Computed values

According to ωB97X-D3(BJ), the gas-phase protonolysis TS for TaI5 + CH3SH → Ta(CH3S)I4 + HI (singlet path) has a magnitude of the imaginary frequency of 514 cm-1 and a total Hirshfeld charge on the first reactant's atoms of 0.02 e.
According to DFT-r2SCAN, an O atom (bonded to 1 In, 1 Ga and 2 Zn; 3.78 Å from the defect) at an O vacancy (charge +2; the missing O was bonded to 1 In and 2 Ga; nearest metals Ga at 2.0 Å, In at 2.1 Å, In at 2.8 Å, Ga at 3.0 Å and Ga at 3.1 Å) in non-crystalline InGaZnO4 formed by cooling at 270 kelvin per picosecond (remark: such values missed their lab check; a learned potential made the glass) has a quadrupole coupling C_Q of ¹⁷O of -1.08 MHz and a field-gradient asymmetry η of 0.73.
At the DFT-r2SCAN level, an In atom (with a share of the trapped electrons; neighbours O at 2.10, 2.12, 2.26 and 2.57 Å; nearest metal Ga at 2.72 Å; 1.48 Å from the defect) at an O vacancy with one H 3.3 Å away (charge -1; as H on metal; the missing O was bonded to 2 Ga and 1 Zn; the metals nearest to the vacant site are In at 1.5 Å, Ga at 1.8 Å, Zn at 2.1 Å, In at 3.2 Å and Ga at 3.3 Å) in amorphous mixed oxide of indium, gallium and zinc in the atomic proportions 1:2:1 (remark: a learned potential made the glass; metals trap two of the electrons, and in HSE06 such forms are almost never as stable as charge +1) shows a gain of s electrons in the atom's sphere (relative to the same atom without the defect) of 0.15.
At the rev-vdW-DF2//r2SCAN+rVV10 level, the reaction Hf* + 4 F* + 3 iPrOH(g) → Hf vacancy + HfF(OiPr)3(g) + 3 HF(g) at a top Hf atom (originally bonded to 6 F) on (100) HfF4 (1.52 nm² cell) (remark: r2SCAN+rVV10 missed its lab check on which materials etch) shows an overall reaction energy per atom removed of 3.83 eV.
According to DD-PBE0 on HSE06 geometries, Be on Ga's site in wurtzite GaN in P63mc (charge 0, spin 1/2, about C3v symmetry, nucleus: N with 3 Ga at 1.94 Å, with the most spin) has an isotropic ¹⁴N hyperfine coupling a of 27.4 MHz, an axial ¹⁴N hyperfine coupling b (A∥ = a + 2b) of 35.5 MHz, a quadrupole coupling eQVzz/h of ¹⁴N of 4.30 MHz and a net spin on the atom (in its Voronoi cell) of 0.766 electrons.
According to r2SCAN+rVV10, the reaction B2H6(g) → BH3* + BH3* (dissociative adsorption; the two halves go to neighbouring atoms of two dimers in one row) at whichever two nearby dimer atoms give the lowest path (bare Ge and bare Ge) on clean Ge(001)-2×1 (2.56 nm² cell) has a length of the new B-Ge bond in the product (shorter of two) of 2.09 Å and a length of the new B-Ge bond in the product (longer of two) of 2.19 Å.
At the optB88-vdW on rev-vdW-DF2 geometries level, an ordered monolayer of the phosphonic acid C12H27O3P (R-PO(OH)2 → RPO3H* + H*, R = dodecyl, H* on a surface anion) on bare rutile GeO2(110) (remark: not checked against measurements; sensitive to the slab's thickness; a small difference, which magnifies errors; at one density or more, not every molecule is bonded to the surface; at one density or more, a proton has passed between the heads, so the equation gives their average form) shows a reaction energy per added molecule (on going from 3.74 to 4.20 per nm², negative if favourable) of -2.0 eV.
According to HISS, C on O's site in hexagonal La2O3 in P-3m1 (net spin 1 μB at charge +3 and 2 μB at charge +2, in a metastable form at charge +3) (remark: one charge is never the lowest (negative U); this method missed its lab check) has a transition level above valence band (+3/+2) of 2.43 eV and a transition level below conduction band (+3/+2) of 3.46 eV.
At the DFT-HSE06 level, the H–vacancy complex (H_i–V_Se) in zinc-blende ZnSe in F-43m (in its lowest form at each charge) (remark: not checked against measurements) shows a transition level above valence band (+1/-1) of 2.09 eV, a pressure coefficient of the transition level's height above the valence band (+1/-1) of -58 meV/GPa and a pressure coefficient of the transition level's depth below the conduction band (+1/-1) of 131 meV/GPa.
At the HSE06-D3(BJ)//r2SCAN+rVV10 level, the etch step (*C)2Si(OH)2 + H2O(g) → (*C)Si(OH)3 + *CH (H2O breaking the Si-C back bond; once the site has reacted with 1 H2O) on 4H-SiC(0001), with one H on each top Si atom (0.98 nm² cell) (remark: on the hexagonally stacked one of this polytype's two terraces) shows a calculated gap of the thin slab with its surface states (before the step) of 3.38 eV, a highest occupied level of the slab (before the step, relative to vacuum) of -6.29 eV, a lowest unoccupied level of the slab (before the step, relative to vacuum) of -2.91 eV, a calculated gap of the thin slab with its surface states (at the transition state) of 2.74 eV and a calculated gap of the thin slab with its surface states (with the products adsorbed) of 3.42 eV.
At the harmonic transition-state theory on optB88-vdW//rev-vdW-DF2 level, the dissociation of adsorbed HCOOH into adsorbed CHOH and O on CO-precovered Ir(211) (9.1 CO per nm²) (1.09 nm² cell) (remark: the same calculation in rev-vdW-DF2 missed its lab check on clean surfaces' barriers; the barrier may be too high, as the path starts above the reactants' lowest state) shows a log10 of the forward rate constant in s⁻¹ (200 °C) of -3.0, a log10 of the forward rate constant in s⁻¹ (300 °C) of -0.3, a log10 of the forward rate constant in s⁻¹ (400 °C) of 1.6, a log10 of the backward rate constant in s⁻¹ (300 °C, per site at unit coverages) of 8.6 and a log10 of the reaction probability per collision from the gas (300 °C, if the layer doesn't block it) of -12.4.
At the DFT-PBEsol level, an ordered alloy with Sb on 1 of 16 Cu sites in Cu in Fm-3m (neutral Cu15Sb cell of symmetry Im-3m, in tension along [110], other stresses relaxed) (remark: not checked against measurements; earlier instabilities weren't tested) shows an ideal tensile strength (first peak of the true stress) of 4.18 GPa, an engineering tensile strain at the peak stress of 7.5 % and a change in the ideal tensile strength from the pure host's of -26.3 %.
According to HISS, a Cu substitutional on Ti in anatase TiO2 (net spin 2 μB at charge -1 and 1 μB at charge -2) (remark: a lower electronic state was found; the host also self-traps holes; such barriers missed their lab check, and real ones can be far lower) has a classical capture barrier from the configuration-coordinate curves (hole capture at charge -2) of 0.13 eV and a Marcus capture barrier (hole capture at charge -2) of 0.09 eV.
According to DFT-HSE06, N on O's site with added H near the interface of amorphous Al2O3 on amorphous InGaZn4O7 (0.3 Å into the amorphous Al2O3 from interface 1) (remark: one site in one model) has a net spin moment (charge state +6) of 0.00 μB.
At the ωB97M-V with measured sublimation enthalpies and rev-vdW-DF2's formation energy of the solid level, the reaction Co(iPr-dad)2(g) + 4 SiH3Cl(g) → CoSi2(s) + 2 CH3CCH(g) + 2 SiCl2(g) + 3 C2H4(g) + 4 HCN(g) + 10 H2(g) (iPr-dad: 1,4-diisopropyl-1,4-diazabutadiene) (remark: this method missed its lab check) shows a reaction enthalpy at 298 K of 12.47 eV.
At the PBEsol on HSE06 geometries level, the N–Ga complex (N_O–Ga_Al) in α-Al2O3 (charge 0, spin 1/2, about C1 symmetry, nucleus: Al with 5 O at 1.84 to 2.02 Å and 1 N at 2.03 Å, 2.03 Å from the atom with the most spin) shows a quadrupole coupling eQVzz/h of ²⁷Al of -3.02 MHz and a net spin on the atom (in its Voronoi cell) of 0.011 electrons.
At the HSE06 + a hydrogenic model with r2SCAN's band mass level, a F interstitial in rock-salt PbS (remark: a lower state may be missing; spin-orbit coupling matters here, and is left out; this method missed its lab check) shows a transition level above valence band (0/-1) of 0.00 eV and a transition level below conduction band (0/-1) of 0.80 eV.
According to DFT-HSE06, a B substitutional on O in zincite (ZnO) (with the pure elements as reservoirs) (remark: not checked against measurements) has a formation energy with Fermi level in mid gap of 2.44 eV, a most stable charge with Fermi level in mid gap of 3 e and a formation energy with Fermi level at valence band top (charge +3) of -1.38 eV.
According to RPBE ΔSCF on r2SCAN+rVV10 geometries, an F atom (bonded to 2 W of the surface; one of 2 alike) of reacted SF4 (split into S (on W) and 4 × F (on W)) on bare W(110) slab (coverage 0.88 per nm²) (remark: not checked against measurements; other products may be lower) has a core-level F 1s binding-energy shift (relative to F bonded to S in gaseous SF4, a mean over 4 such atoms, after adding the adsorbate-free surface's work function) of -4.57 eV.
According to DFT-r2SCAN, Ni on Nb's site in NbSi2 in P6222 has a Bader charge of Ni of -0.06 e, a magnetic moment of Ni of 0 μB, a relaxation volume of -5.7 Å³, a shortest Ni-Si distance of 2.55 Å and a shortest Ni-Nb distance of 3.24 Å.
According to DFT-r2SCAN, Cu interstitial at the Ga-core 30° Shockley partial dislocation in cubic GaSb in F-43m (Burgers vector 1/6⟨112⟩, line along ⟨110⟩, glide plane (111), core structure: glide set, with its core atoms paired along the line, one defect per 17.3 Å of line) (remark: this method missed its lab check in Si; includes the potential of a charged line, which depends on the cell) has a binding energy to the dislocation (positive if they attract, Fermi level 0.09 eV above the valence band) of 0.49 eV and a binding energy to the dislocation (positive if they attract, Fermi level 0.36 eV above the valence band) of 0.49 eV.
According to PBEsol on r2SCAN+rVV10 geometries, a shorted capacitor of wurtzite Zn0.67Mg0.33O (0001) between Ir-ended IrAl(001) electrodes (8 cation planes thick, ordered alloy with zigzag chains of the rarer cation, CsCl-type IrAl strained to fit the film, abrupt single-domain model) (remark: the same calculation in r2SCAN+rVV10 missed its lab check; the electrode is strained by up to 6.2%; a band edge is near the Fermi level in r2SCAN+rVV10, so carriers may spill into the film; includes any change in the interface's bonding) has a change in the electron barrier on polarization switching (pointing away from the electrode minus toward it) of -0.73 eV.
At the DFT-PBEsol level, the band of the bend of OH bonded to two Hf (the 2nd highest in wavenumber of 5 such; one mode per cell) at the reacting site after the step O-H* + O-HfCl3* → (O)2HfCl2* + HCl (earlier: HfCl4 binds at O-H and loses Cl as HCl) on amorphous HfO2 surface model (OH coverage = 6.7 nm⁻²) (1.2 nm² cell) (remark: not checked against measurements; one small patch, and a learned potential made the glass; the product may have lower forms) shows an infrared intensity (per cell, field normal to the surface) of 1.4 km/mol.
According to TASK on r2SCAN geometries, ZnO (P63mc) with Ge on 2.78% of the Zn sites (1.2×10²¹ cm⁻³) (periodic array of neutral dopants, at the undoped r2SCAN lattice, site symmetry 3m, no spin-orbit coupling) (remark: the same calculation in HSE06 missed its lab check; another form is close in energy, and other methods may prefer it) has an optical effective mass along c (undoped host with as many electrons in rigid bands) of 0.528 m_e and an optical effective mass perpendicular to c (undoped host with as many electrons in rigid bands) of 0.550 m_e.